Computed values

LiAgTaNbO6 (C2)
functional: GGA-PBE
average distance from Li to its 4 nearest neighbors: 2.035 angstrom
average distance from Ag to its 4 nearest neighbors: 2.404 angstrom